formula & symmetry & case & theory & static dielectric constant & measured \\
\hline
CdSbO2Cl & P21/m, no. 11 & - & DFT-PBEsol & 15.8 & - \\
gallium aluminum phosphide Ga2Al3P5 & R3m, no. 160 & at 1 GPa & DFT-PBEsol & 11.2 & - \\
magnesium cadmium mercury sulfide MgCd2HgS4 & Pm, no. 6 & - & r2SCAN+D4 & 9.9 & - \\
Rb4BeP2 & R-3m & - & r2SCAN+D3(BJ)-ATM & 7.7 & - \\
rubidium potassium sodium sulfide RbK3Na4S4 & I4mm, no. 107 & +1.8% shear strain between [100] and [001] & DFT-PBEsol & 9.1 & - \\
GaLaOSe2 & Pbcm, no. 57 & - & DFT-PBEsol & 21.5 & - \\
Lu2OSeF2 & R-3m, no. 166 & -2% biaxial strain in the (11-20) plane & DFT-PBEsol & 14.5 & - \\
SrMg2F6 & P-31m & - & r2SCAN+D3(BJ) & 6.0 & - \\
Ba4N2HI & R-3m & +1.5% uniaxial strain along [0001] & DFT-r2SCAN & 56.3 & - \\
strontium gallium niobium oxide Sr2GaNbO6 & I4/m, no. 87 & - & DFT-PBEsol & 31.0 & - \\
TiPdGe & F-43m & - & DFT-PBEsol & 26.2 & - \\
H2MgO2 & Cm, no. 8 & - & r2SCAN+D3(BJ)-ATM & 6.1 & H2MgO2 (brucite, P-3m1): static permittivity = 8.9 \\
strontium zinc fluoride SrZn2F6 & P-31m, no. 162 & +2% uniaxial strain along [1-100] & DFT-r2SCAN & 7.5 & - \\
aluminum indium arsenide Al3InAs4 & P-43m, no. 215 & - & DFT-r2SCAN & 11.2 & - \\
hafnium tin oxide HfSnO4 & C2/c, no. 15 & - & DFT-PBEsol & 22.8 & - \\
SiO2 & C2221 & +4.5% uniaxial strain along [001], other dimensions held & DFT-PBEsol & 3.9 & unstrained SiO2 (amorphous, fused quartz): static permittivity = 3.9 (at 1 MHz) \\